amorphous SiO2 with 4.1 OH/nm², reaction [C5H13O2Si]* + Mo(cht)(CO)3 → [C5H13O2Si]Mo(cht)(CO)2* + CO (Mo(cht)(CO)3 = tricarbonyl(cycloheptatriene)molybdenum) at a full inhibitor layer of trimethoxy(propyl)silane (bound by Si(nPr)(OMe)3 + H* → SiC5H13O2* + CH4O; 2.8 per nm²), less one molecule per cell,, A = 1.45 nm² per cell by r2SCAN+rVV10 (remark: not checked against measurements; from a constrained structure, not a true saddle; one patch of a glass that a learned potential made; the constraint may raise the top; the slab has a lower form) -> transition-state energy (relative to the separated reactants) 1.17 eV, activation barrier (from the adsorbed state) 2.12 eV